r2SCAN+D4 run on ZnIn3AsS4 (space group P1) finished: formation energy from the elements = -0.75 eV atom⁻¹
HSE06 run on Mg2CdN2 (space group C2/m) finished: formation energy from the elements = -0.30 eV atom⁻¹
HSE06 run on HfPtAl (space group P63/mmc), on the lattice of TiPtAl finished: lowest Γ-point phonon frequency excluding acoustic modes (imaginary reported as negative) = 96.87 cm-1
rVV10 run on COS (space group R3m) finished: lowest Γ-point phonon frequency excluding acoustic modes (imaginary reported as negative) = 105.0 cm-1
HSEsol run on ordered AlP0.25As0.25Sb0.5 (space group Pmm2) finished: calculated Eg (direct) = 1.549 eV
r2SCAN run on CaAlPO (space group P63mc) finished: average volume per atom = 17.5 Å³ per atom
evGW@r2SCAN run on GaAl3BAs5 (space group R3m) finished: calculated Eg (direct) = 1.249 eV
r2SCAN run on Ba2SrPbTe4 (space group P2/m) finished: calculated Eg (direct) = 2.299 eV
vdW-DF-cx run on W2TiMoSe8 (space group P3m1) (remark: doubtful: it includes the strain energy of another functional's geometry) finished: formation energy from the elements = -0.71 eV atom⁻¹
PBEsol run on AgPt2Si (space group C2/m) (remark: without LO-TO splitting) finished: highest Γ-point phonon frequency = 358 cm-1
AM05 run on AsInO3 (space group Pna21) finished: CBM effective mass = 0.97 m_0
r2SCAN run on osbornite (TiN), +1.2% shear strain between [001] and [110] finished: electron-phonon interaction constant lambda = 0.755, mean free path le of conduction electrons at 300 K = 3.766 nm
PBEsol run on ordered Sn0.5Si0.5O2 (space group P2/c) finished: CBM effective mass = 0.28 m_0
GFN1-xTB (tight binding) run on PbGe13 (space group I-4m2) finished: mean density of states in a window of roughly ±0.4 eV centred on EF = 0.099 states/eV per atom
HISS run on VSb4 (space group C2/c) (remark: doubtful: it relaxed to a cell whose proportions differ from the given one's by over 8%) finished: highest spin magnetic moment among all atomic sites = 2.763 Bohr magnetons
WC run on Cu3Cd (space group Pm-3m), on the lattice of Au3Cd finished: calculated E_gap = 0.00 eV